Task: estimate the r²SCAN+rVV10 result for Cd3Hg2SeS4 (I-4m2).
Answer: slope of ω(P) for the highest-energy phonon 5.8 cm-1/GPa, mode Grüneisen parameter γ of the highest optical phonon 1.23, smallest Gruneisen parameter of phonon modes at 50 cm-1 and above -2.5 and bulk modulus B 61 GPa

Task: estimate the r²SCAN result for NiGe2 (Cmce).
Answer: slope of ω(P) for the highest-energy phonon 4.5 cm-1/GPa, mode Grüneisen parameter γ of the highest optical phonon 2.11, smallest Gruneisen parameter of phonon modes at 50 cm-1 and above 1.3 and bulk modulus B 123 GPa

Q: What does r²SCAN give for ScGa3N4 (Cm)?
A: The slope of ω(P) for the highest-energy phonon is 4.2 cm-1/GPa, the mode Grüneisen parameter γ of the highest optical phonon is 1.07, the smallest Gruneisen parameter of phonon modes at 50 cm-1 and above is -0.4 and the bulk modulus B is 178 GPa.

Task: estimate the r²SCAN result for ordered W0.75Mo0.25 (Fm-3m).
Answer: slope of ω(P) for the highest-energy phonon 1.2 cm-1/GPa, mode Grüneisen parameter γ of the highest optical phonon 1.68, smallest Gruneisen parameter of phonon modes at 50 cm-1 and above 1.68 and bulk modulus B 308 GPa

Task: estimate the r²SCAN result for W2YLiO8 (P2/c).
Answer: slope of ω(P) for the highest-energy phonon 4.0 cm-1/GPa, mode Grüneisen parameter γ of the highest optical phonon 0.36, smallest Gruneisen parameter of phonon modes at 50 cm-1 and above -2.52 and bulk modulus B 83 GPa

Q: What does r²SCAN+rVV10 give for InSbS (C2/m)?
A: The slope of ω(P) for the highest-energy phonon is 2.7 cm-1/GPa, the mode Grüneisen parameter γ of the highest optical phonon is 0.17, the smallest Gruneisen parameter of phonon modes at 50 cm-1 and above is -0.2 and the bulk modulus B is 18 GPa.

Q: What does r²SCAN give for ScZn12 (I4/mmm)?
A: The slope of ω(P) for the highest-energy phonon is 5.4 cm-1/GPa, the mode Grüneisen parameter γ of the highest optical phonon is 1.90, the smallest Gruneisen parameter of phonon modes at 50 cm-1 and above is 1.7 and the bulk modulus B is 97 GPa.

Task: estimate the r²SCAN result for Ga2NiEr (Cmcm).
Answer: slope of ω(P) for the highest-energy phonon 3.5 cm-1/GPa, mode Grüneisen parameter γ of the highest optical phonon 1.56, smallest Gruneisen parameter of phonon modes at 50 cm-1 and above 1.15 and bulk modulus B 104 GPa

Q: What does r²SCAN+rVV10 give for Ba2S3 (I41md)?
A: The slope of ω(P) for the highest-energy phonon is -0.6 cm-1/GPa, the mode Grüneisen parameter γ of the highest optical phonon is -0.05, the smallest Gruneisen parameter of phonon modes at 50 cm-1 and above is -0.05 and the bulk modulus B is 38 GPa.

Task: estimate the r²SCAN result for AlSrGe (P-6m2).
Answer: slope of ω(P) for the highest-energy phonon 7.5 cm-1/GPa, mode Grüneisen parameter γ of the highest optical phonon 1.02, smallest Gruneisen parameter of phonon modes at 50 cm-1 and above 1.02 and bulk modulus B 49 GPa

Q: What does r²SCAN give for CoTiP (Pnma)?
A: The slope of ω(P) for the highest-energy phonon is 3.5 cm-1/GPa, the mode Grüneisen parameter γ of the highest optical phonon is 1.81, the smallest Gruneisen parameter of phonon modes at 50 cm-1 and above is 1.43 and the bulk modulus B is 225 GPa.

Task: estimate the r²SCAN result for V3GeC (Cmcm).
Answer: slope of ω(P) for the highest-energy phonon 3.8 cm-1/GPa, mode Grüneisen parameter γ of the highest optical phonon 1.08, smallest Gruneisen parameter of phonon modes at 50 cm-1 and above 0.7 and bulk modulus B 207 GPa